Calculated properties

We ran PBEsol on the rhombohedral polonium(10-10) surface (d_slab = 12.4 Å) (remark: doubtful) and found that its work function φ is 4.19 eV.
We ran SCAN+rVV10 on the TiIr2(010) surface in Cmmm (d_slab = 5.9 Å) and found that its work function φ is 5.31 eV.
We ran PBEsol on the Y2Ni2Ga(010) surface in Immm (d_slab = 10.6 Å) and found that its work function φ is 3.87 eV.
We ran r²SCAN on the Mg3IrGa3Ge2(10-10) surface in P-62m (d_slab = 11.8 Å) and found that its work function φ is 3.97 eV.
We ran PBEsol on the BaPd2GaSb(100) surface in P4/nmm (d_slab = 4.6 Å) and found that its work function φ is 3.17 eV.
When a (10-10) surface slab of Zr6AlAs2 (ca. 13 Å thick, in the ordered crystal's own setting) is calculated with HSE06, the work function φ is 3.37 eV.
When the AgCuSb(001) surface in P4/nmm (d_slab = 12.6 Å) is calculated with HISS, the work function φ is 4.73 eV.
When a sheet of TaWS3Se in Pm (3 layers) is calculated with rev-vdW-DF2 (remark: doubtful), the work function φ is 5.71 eV.
When the V3PdCu(110) surface in I4mm (d_slab = 8.5 Å) is calculated with optB86b-vdW, the work function φ is 4.84 eV.
We ran EV93 on the (11-20) surface of Ru3Ni in P-6m2 (4.0 Å film) and found that its work function φ is 3.81 eV.
We ran r²SCAN on the VPt4Pd2(001) surface in C2/m (d_slab = 12.2 Å) and found that its work function φ is 5.17 eV.
We ran PBEsol on the PtAg(0001) surface in R-3m (d_slab = 9.4 Å) and found that its work function φ is 4.92 eV.